With r2SCAN-D4/SMD//B3LYP-D4 with no outer waters, we obtain for the aqueous conversion of [NbO(C2H3O2)(OH)2(H2O)] (distorted octahedral, singlet, ligand bound by 2 carboxyl O) to [NbO(C2H3O2)(OH)2] (square pyramidal, singlet, ligand bound by 2 carboxyl O) (balanced by liquid water; ligand, in any protonation state: acetate) (remark: not checked against measurements) a standard Gibbs energy change at 25 °C of 12.0 kJ/mol.

Calculations on W on Hf's site in HfN (Fm-3m) (rich limits set by the pure elements or spontaneous vacancies, ignoring other compounds) with RPBE on r2SCAN geometries (remark: not checked against measurements) yield a solution energy (Hf-rich, W from bulk W) of 3.10 eV and a solution energy (N-rich, W from bulk W) of 2.33 eV.

Calculations on the gas-phase dissociative electron attachment e⁻ + SO → S⁻ + O with PBE0-D3(BJ)//ωB97X-D3(BJ) (remark: not checked against measurements) yield a thermochemical threshold energy at 0 K of 3.34 eV.

Calculations on hydrogen interstitial near the heterointerface of an amorphous Al$_{2}$O$_{3}$ film on amorphous SiO$_{2}$ (d = 3.5 Å from interface 2 into a-SiO$_{2}$, bonding: 1 O (q = +1), 2 Al (q = -1)) with HSE06 (remark: one site in one model; a metastable level; its depth differs with its charge; this method missed its lab check) yield a transition level above valence band of amorphous Al2O3 (0/-1) of 2.28 eV, a transition level below conduction band of amorphous Al2O3 (0/-1) of 3.16 eV, a transition level above valence band of amorphous SiO2 (0/-1) of 2.76 eV and a transition level below conduction band of amorphous SiO2 (0/-1) of 4.71 eV.

With one-shot HSE06 on r2SCAN+rVV10 orbitals and geometries, we obtain for a free-standing ZrO$_{2}$ slab (parent phase: non-polar orthorhombic Pbcn, orientation: (111), cation layers: 5) (Miller indices referred to a 5.0 × 5.6 × 5.2 Å cell, 2 H$_{2}$O adsorbed per 48 Å² surface cell on each side) (remark: not checked against measurements; the Pbcn crystal isn't quite a minimum; it may have no barrier to the lower form; sensitive to the arrangement of H; only metastable; the k-mesh can miss a band edge) an ionisation energy (mean of both faces) of 8.30 eV, an electron affinity (mean of both faces) of 2.18 eV and a calculated band gap (counting any surface states) of 6.12 eV.

With rev-vdW-DF2, we obtain for CH$_{2}$C(C)C(C)CO* on Ru(0001) a shortest bond from adsorbate C to surface Ru of 1.99 Å, a longest C-C bond length within the adsorbate of 1.50 Å, a C-H bond length within the adsorbate of 1.09 Å and a C-O bond length within the adsorbate of 1.20 Å.

Calculations on the reaction Al(N(CH3)3)* → Al* + N(CH3)3* on Rh(111) precovered with 11.9 AlF per nm² (cell cross-section 1.01 nm^2) with rev-vdW-DF2 (remark: this method missed its lab check on clean surfaces' barriers; the layer rearranges into a higher form than its reference, and a lower one may exist; the search may have missed a lower arrangement of the layer; only an estimate, as no saddle converged; it binds differently on the clean surface) yield an energy of the transition state less that on the clean surface, both relative to the gas of 2.68 eV.

Calculations on antipolar orthorhombic (Pbca) Hf$_{0.5}$Zr$_{0.5}$O$_{2}$ doped with 6.25 cat.% Ce (on a (001) polar-phase template at -1% epitaxial strain, in its own energetically favored orientation, one Hf$_{15}$Zr$_{15}$Ce$_{2}$O$_{64}$ quasirandom configuration) with LDA (remark: not checked against measurements) yield a shortest edge of the pseudocubic cell of 4.974 Å, a middle edge of the pseudocubic cell of 5.071 Å and a longest edge of the pseudocubic cell of 5.163 Å.

Calculations on Mg/Hf co-substituted AlN in the layered hexagonal phase, kept flat, with cation-site fractions of 12.5% and 12.5%, respectively (unstressed, disorder represented by a single Al$_{36}$Mg$_{6}$Hf$_{6}$N$_{48}$ quasirandom cell) with r2SCAN+rVV10 yield an effective coordination number of Al of 4.5, a mean bond length of Al of 1.957 Å, an effective coordination number of Hf of 4.8, a mean bond length of Hf of 2.079 Å, an effective coordination number of Mg of 4.9 and a mean bond length of Mg of 2.095 Å.

Calculations on the (112) surface of CuAl2 (I4/mcm) (outer planes as cut: Al/Al/Al2Cu2/Al at depths of 0.0/0.8/1.4/2.1 Å, axes: 6.0 × 6.0 × 4.9 Å) with RPBE//rev-vdW-DF2 (remark: not checked against measurements) yield a work function of 4.06 eV.

With LDA, we obtain for anatase-structured TiO$_{2}$ (film orientation: (112), biaxial strain: -1%, space group: C2/c, axes: ideal anatase cell with a ≤ b) (remark: the same calculation in r2SCAN+rVV10 missed its lab check; r2SCAN+rVV10 missed a lab check of how strain shifts anatase's soft mode) a soft-mode frequency along a of 239 cm-1, a soft-mode frequency along b of 239 cm-1, a soft-mode frequency along c of 352 cm-1, a soft-mode share of the ionic permittivity along a of 0.40, a soft-mode share of the ionic permittivity along b of 0.40 and a soft-mode share of the ionic permittivity along c of 0.99.

Calculations on a substitutional Mn impurity in carbon (Fd$\bar{3}$m) (in the q = -1 charge state) with HSE06 (partly with r2SCAN force constants) + T-matrix (remark: not checked against measurements; from a small supercell, whose images affect the defect strongly) yield a resonant phonon-scattering frequency of 8.8 THz.

With LAK on r2SCAN geometries, we obtain for an In atom (neighbours O at 2.12, 2.18, 2.23, 2.28 and 2.30 Å; H at 1.91 Å; nearest metal In at 3.15 Å; 1.91 Å from the defect) at interstitial H (charge -1; as H on metal; nearest metals In at 1.9 Å, In at 1.9 Å, In at 3.0 Å, In at 3.1 Å and In at 3.4 Å) in amorphous In-Zn oxide (In:Zn = 2:1) (remark: such values missed their lab check, which had only other elements; a learned potential made the glass; the structure isn't a minimum in HSE06; usually not the lowest form at this charge) a quadrupole coupling C_Q of ¹¹⁵In of -228 MHz and a field-gradient asymmetry η of 0.23.

With RPBE//rev-vdW-DF2, we obtain for the reaction Ir(MeCp)(cod)* + O* → Ir(cod)* + cyclo[C(CH3)(O)CHCHCHCH]* on Ir(211) (cod: 1,5-cyclooctadiene) (remark: this method puts whole depositions too far uphill) a reaction energy (each species adsorbed separately) of -1.22 eV.

Calculations on an O atom (bonded to 2 Ga and 1 Zn; 2.97 Å from the defect) at interstitial H (charge -1; as H on metal; nearest metals Ga at 1.6 Å, Ga at 2.3 Å, Zn at 2.6 Å, Zn at 3.1 Å and Zn at 3.3 Å) in amorphous In-Ga-Zn-O (In:Ga:Zn = 1:3:6) with LAK on r2SCAN geometries (remark: such values missed their lab check; a learned potential made the glass; usually not the lowest form at this charge) yield a quadrupole coupling C_Q of ¹⁷O of 4.54 MHz.

Calculations on CF3 adsorbed on Si(100)-(2×1), with one H on each dimer atom (coverage 0.85 per nm², intact) with RPBE-D3//r2SCAN+rVV10 (remark: not checked against measurements; at best metastable, as a reacted form is lower in r2SCAN+rVV10; a bond of the surface opens) yield an adsorption energy (negative if bound) of -0.74 eV.

Calculations on a Zn atom (neighbours O at 1.84, 1.85 and 2.06 Å; nearest metal In at 2.81 Å; 1.91 Å from the defect) at an O vacancy (charge +1; the missing O was bonded to 3 In and 1 Zn; nearest metals Zn at 1.9 Å, In at 2.1 Å, In at 2.4 Å, In at 2.7 Å and Zn at 3.6 Å) in amorphous In-Ga-Zn-O (In:Ga:Zn = 1:1:2) with LAK on r2SCAN geometries (remark: not checked against measurements; a learned potential made the glass; it may ionize in a larger cell; the isotropic part lacks core polarization; this form is never the stable one in HSE06) yield an isotropic ⁶⁷Zn hyperfine coupling of 24.1 MHz, a principal ⁶⁷Zn hyperfine value (smallest in size) of 14.5 MHz, a principal ⁶⁷Zn hyperfine value (middle in size) of 22.5 MHz and a principal ⁶⁷Zn hyperfine value (largest in size) of 35.3 MHz.

Calculations on an O-on-C substitution in 3C-silicon carbide (F$\bar{4}$3m) (net charge: +1, unpaired electrons: 1) with r2SCAN + T-matrix (remark: not checked against measurements; the defect's scattering is probably a little low; a weak resonance can come from the cell's size; leaves out scattering by the defect's spin or reorientation) yield a resonant phonon-scattering frequency of 4.5 THz.

Calculations on the reaction Hf-N + H2O → Hf-OH + H-N of one molecule with one Hf-N bond in Hf$_{2}$Si$_{2}$O$_{5}$N$_{2}$ with an amorphous structure (at one Hf–N bond taken as typical, 2.08 Å long and at 106° and 122° to the leaving atom's other bonds, attacked Hf coordinated to 5 O and 2 N, leaving N to 1 Si and 2 Hf) with transition-state theory on r2SCAN+rVV10 (remark: not checked against measurements; a learned potential made the glass; other bonds change too; the search is unsure in glasses with a metal; the attacked bond doesn't fully break; no tunnelling or back reaction) yield a log10 of the rate per bond in s⁻¹ (in equilibrium with the gas at 1 bar, 400 °C) of -1.4 and a log10 of the rate per bond in s⁻¹ (in equilibrium with the gas at 1 bar, 900 °C) of 1.2.

Calculations on the reaction AlH(CH3)2* → AlH(CH3)* + CH3* on Al/Ni-terminated NiAl(110) precovered with 8.5 CO per nm² (cell cross-section 0.94 nm^2) with rev-vdW-DF2 (remark: this method puts whole depositions too far uphill; the layer rearranges into a higher form than its reference, and a lower one may exist) yield a reaction energy (each species adsorbed separately) of 0.26 eV.

With r2SCAN+rVV10, we obtain for H$_{2}$O on fluorinated wurtzite ZnO(0001) (5.6 bridging F/nm²) (intact molecule, surface coverage 0.92 nm^-2) (remark: the slab has an unscreened polarization field; a bond of the surface opens) a shortest bond from adsorbate O to surface Zn of 2.03 Å, a shortest hydrogen bond (O-H···F, from the adsorbate's H to the acceptor) of 1.71 Å and a largest change in O-H bond length on adsorption of 0.022 Å.

With scalar-relativistic LDA, we obtain for the Cl–Ni pair (neutral atoms, isolated) (lowest electronic state found, relative to the separated-atom limit) (remark: not checked against measurements) an interaction energy (1.1 Å apart) of 32.39 eV, an interaction energy (1.2 Å apart) of 18.51 eV, an interaction energy (1.3 Å apart) of 9.461 eV, an interaction energy (1.4 Å apart) of 3.593 eV, an interaction energy (1.5 Å apart) of -0.131 eV and an interaction energy (1.6 Å apart) of -2.413 eV.

Calculations on the reaction SiHBr* → SiH* + Br* on Si-terminated tetragonal WSi2(112) with harmonic transition-state theory on rev-vdW-DF2 (remark: this method missed its lab check on barriers) yield a log10 of the backward rate constant in s⁻¹ (300 °C, per site at unit coverages) of 8.3.

Calculations on an antiparallel bilayer of HfS2 on GaS in AbbA CbA stacking (sites lettered from the bottom, anions in capitals, strained to a common lattice) with r2SCAN+rVV10 (remark: not checked against measurements) yield an energy relative to AbbA BaC stacking of -10.35 meV per unit cell, an interlayer spacing between the facing atomic planes of 3.078 Å, an electrostatic potential step (vacuum above minus below) of -29.3 mV, an interlayer shear mode of rigid layers of 16.7 cm-1, an interlayer breathing mode of rigid layers of 30.6 cm-1 and an electron transfer from the lower layer to the upper of 0.53 ×10¹² cm⁻².

Calculations on a Cu-on-Ga substitution in gallium nitride (net spin moment: 3 μB for charge +1, 2 μB for charge 0) with r2SCAN (remark: such barriers missed their lab check, and real ones can be far lower) yield a classical capture barrier from the configuration-coordinate curves (hole capture at charge 0) of 0.02 eV and a Marcus capture barrier (hole capture at charge 0) of 0.02 eV.

With PBEsol, we obtain for a B-on-Zn substitution in zinc selenide (in the q = +1 charge state) an on-site force constant of B (in any direction) of 9.6 eV/Å².

With HSE06, we obtain for L12 Pt3Sn (Pm-3m) (r2SCAN structure) (remark: the lattice has imaginary phonons at 295 K in one or more functionals) a ballistic conductance per area (across the (001) plane) of 0.195 ×10¹⁵ S/m², a ballistic conductance per area (across the (110) plane) of 0.218 ×10¹⁵ S/m² and a ballistic conductance per area (across the (111) plane) of 0.220 ×10¹⁵ S/m².

Calculations on the dissociation of adsorbed CH$_{3}$C(CH$_{3}$)O into adsorbed CH$_{3}$CCH$_{3}$ and adsorbed O on the Si-terminated (021) surface of C49-TiSi$_{2}$ (indexed with a < c < b) with rev-vdW-DF2 yield a C-O distance in the transition state (breaking bond) of 2.04 Å, a magnitude of the transition state's imaginary frequency (rigid slab) of 128 cm-1, a net Bader charge on the adsorbate in the transition state of -1.49 e and a zero-point correction to the forward barrier of -0.09 eV.

With binary-encounter-Bethe (BEB) theory on Hartree-Fock orbitals with an ωB97M-V threshold, we obtain for gaseous Mg(vinyl)2 (name: divinylmagnesium) (remark: not checked against measurements) a total electron-impact ionization cross section at 70 eV of 13.5 Å², a total electron-impact ionization cross section at 100 eV of 12.7 Å², a total electron-impact ionization cross section at 200 eV of 9.67 Å², a total electron-impact ionization cross section at 500 eV of 5.50 Å² and a total electron-impact ionization cross section at 1000 eV of 3.29 Å².

Calculations on the reaction GeCl2(g) + H* → GeHCl2* (insertion in a surface bond) at a surface Ge atom next to Ge on H-covered Si(001)-2×1 (2.36 nm² cell) with transition-state theory on rev-vdW-DF2//r2SCAN+rVV10 (remark: not checked against measurements) yield a log10 of the rate of crossing the barrier in s⁻¹ (from the gas at 1 Torr, per free site, 400 °C) of -3.2, a log10 of the rate of crossing the barrier in s⁻¹ (from the gas at 1 Torr, per free site, 600 °C) of -2.1, a log10 of the rate of crossing the barrier in s⁻¹ (from the gas at 1 Torr, per free site, 800 °C) of -1.4, a log10 of the rate of crossing the barrier in s⁻¹ (from the gas at 1 Torr, per free site, 1000 °C) of -0.9, a log10 of the rate constant of crossing the barrier in s⁻¹ (from the adsorbed state, 400 °C) of 4.0 and a log10 of the rate constant of crossing the barrier in s⁻¹ (from the adsorbed state, 600 °C) of 6.0.

Calculations on an Al-on-Ta substitution in ferroelectric lithium tantalate (R3c) (at the chemical-potential limit giving the lowest formation energy, Δμ(Al) = -6.71 eV, Δμ(Ta) = -8.47 eV (elemental references)) with r2SCAN with HSE06 band edges (remark: not checked against measurements) yield a formation energy with Fermi level at valence band top (charge +3) of 0.16 eV, a formation energy with Fermi level at valence band top (charge +2) of 1.13 eV, a formation energy with Fermi level at valence band top (charge +1) of 2.25 eV, a formation energy with Fermi level at valence band top (charge -2) of 6.49 eV and a formation energy with Fermi level in mid gap of 1.05 eV.

Calculations on an O atom (bonded to 2 In and 1 Ga; 2.90 Å from the defect) at an O vacancy (charge +2; the missing O was bonded to 1 In, 1 Ga and 1 Zn; nearest metals In at 2.8 Å, Zn at 2.9 Å, Ga at 3.1 Å, In at 3.3 Å and Ga at 3.5 Å) in amorphous In-Ga-Zn-O (In:Ga:Zn = 2:3:1) with LAK on r2SCAN geometries (remark: such values missed their lab check; a learned potential made the glass; includes a lasting rearrangement of the glass) yield a quadrupole coupling C_Q of ¹⁷O of 4.64 MHz.